Calculated properties

HSE06 gives the MgAuZn2(100) surface [I-4m2] (d_slab = 8.1 Å) (remark: doubtful) an average DOS within approximately ±0.2 eV of the Fermi level of 0.245 states/eV per atom.
PBEsol+SOC gives the NbW(111) surface [Fd-3m] (d_slab = 11.1 Å) a surface energy σ of 3.23 J/m^2.
HISS predicts that substitutional Ga on the Si site in BaZnSi [P6_3/mmc] (x_Ga = 25%) has an average DOS within approximately ±0.4 eV of the Fermi level of 0.285 states/eV per atom.
r²SCAN+rVV10 predicts that Mn substituting for Cu in RhCuSe4 [P2/m] (1 in 4) (remark: doubtful: it includes the strain energy of another functional's geometry) has a substitutional energy of -1.05 eV.
r²SCAN+rVV10 gives substitutional Ge on the Si site in CaFe2Si2 [I4/mmm] (site fraction 1/10) a substitutional energy of 0.15 eV.
HSE06 predicts that Al substituting for Ni in Ti3Ni [Imm2] (11.1% Al) has an average DOS within approximately ±0.4 eV of the Fermi level of 0.715 states/eV per atom.
PBEsol predicts that NaAgGa2Se4 [I-4] has an effective mass of electrons of 0.12 m0.
PBEsol predicts that a neutral Mn vacancy defect in MnGa6 [Cmcm] (cell size N_atoms = 28) has an average DOS within approximately ±0.4 eV of the Fermi level of 0.420 states/eV per atom and a spin polarisation in the vicinity of the Fermi level of -0.34 %.
PBEsol gives TaNb2Mn3 [P4/mmm] an enthalpy of formation of -0.19 eV per atom.
PBEsol predicts that the InAl4P3Sb2(11-20) surface [R3m] (d_slab = 6.2 Å) has a surface energy σ of 0.71 J/m^2.
AM05 predicts that A15 V3Sn [Pm-3n] has an average DOS within approximately ±0.4 eV of the Fermi level of 1.385 states/eV per atom.
MS-PBEl gives the BaPdSn(001) surface [P2_13] (d_slab = 10.6 Å) (remark: doubtful: it includes the strain energy of another functional's geometry) a surface energy σ of 0.73 J/m^2.
r²SCAN+SOC predicts that HgZnSn2Sb4 [I-4] has an enthalpy of formation of -0.06 eV per atom.
rigid-ion Morse (force field) gives the ordered Mg0.5Zn0.5O(100) surface [Pna2_1] (d_slab = 14.1 Å) a surface energy σ of 1.22 J/m^2.
PBEsol gives the USeTe(110) surface [Pnma] (d_slab = 7.3 Å) a magnetization M of 0.67 μB/atom.
PBEsol gives TaMo6 [R-3] (remark: without LO-TO splitting) a highest Γ-point phonon frequency of 249 1/cm.
rMS-RPBEl gives Sn5Pb3S2Se2Te4 [I4mm] (remark: doubtful: it includes the strain energy of another functional's geometry) an enthalpy of formation of -0.29 eV per atom.
HISS+SOC predicts that a sheet of Al2Te5 [C2/m] (1 layer) has a calculated lowest direct band-gap energy E_dir of 2.121 eV.
As measured, undoped In2Ge2O7 (C2/m) has a band gap of 4.43 eV. r²SCAN+D3(BJ) gives P substituting for In in In2Ge2O7 [Fd-3m] (1 in 8) a calculated maximum gap around the Fermi energy of 1.668 eV and a calculated E_gap (HOMO-LUMO) of 1.668 eV.
r2SCAN predicts that Mg2Ru2Sn [P4/mbm] has a unit-cell parameter a of 6.587 angstrom, a unit cell dimension c of 4.203 angstrom, a D_calc of 6.729 g/cm³, a mean nearest-neighbor separation of 2.625 angstrom and a separation of the closest pair of atoms of 2.436 angstrom.
PBEsol gives U2MoWB8 [Amm2] (remark: doubtful) a magnetization M of 0.08 μB/atom.
PBEsol predicts that the Fe4Co3(101) surface [I4/mmm] (d_slab = 8.3 Å) has a magnetization M of 2.31 μB/atom.
vdW-DF3-opt2 gives the Nb6CN2(10-10) surface [P-31m] (d_slab = 13.8 Å) (remark: doubtful: it includes the strain energy of another functional's geometry) a surface energy σ of 2.98 J/m^2.
PBEsol gives HgN2 [C2/m] (remark: doubtful) an atomic volume of 25.6 A^3/atom.
r²SCAN+D4 predicts that Cl substituting for S (site 3 of 3) in a sheet of In2S3 (1 in 12) (remark: doubtful) has a work function φ of 4.30 eV.
PBEsol gives the Y2Se2Te(100) surface [Immm] (d_slab = 8.4 Å) a VBM depth below vacuum of 4.62 eV.
As measured, ZnS (hexagonal (C6v)) has an electron mass of 0.28 m_e (single crystal). PBEsol predicts that 4H-ZnS [P63mc] has an effective mass of electrons of 0.17 m0.
PBEsol predicts that ZrNiZn3 [P2_1/m] has an average DOS within approximately ±0.2 eV of the Fermi level of 0.563 states/eV per atom, a polycrystalline shear modulus in the Voigt-Reuss-Hill approximation of 45.37 GPa, a VRH-averaged elastic modulus E of 121.5 GPa, a Poisson's ratio (Voigt–Reuss–Hill average) of 0.339, a longitudinal wave speed c_L in a polycrystal of 4.859 km/s and a S-wave velocity of the polycrystalline material of 2.398 km/s.
HSE06 gives the ordered In0.2Ga0.8As(010) surface [Cm] (d_slab = 4.1 Å) a mean nearest-neighbor separation of 2.421 angstrom, a vertical distance between the film's topmost and bottommost nuclei of 2.703 angstrom and a separation of the closest pair of atoms of 2.396 angstrom.
vdW-DF2 gives the BaLaAgS3(010) surface [P2_1/m] (d_slab = 6.4 Å) (remark: doubtful: it includes the strain energy of another functional's geometry) a surface energy σ of 0.78 J/m^2.
Experiment gives bulk LaCoGe3 (I4mm) a band gap of 0 eV (a metal, no gap). HSE03 gives the LaCoGe3(100) surface [I4mm] (d_slab = 8.6 Å) a calculated band-gap energy of 0.00 eV.
SG4 gives a (11-20) surface slab of MgLa2HfO6 (about 11 Å thick, with sulfur in place of the outermost oxygen) a VBM depth below vacuum of 6.84 eV.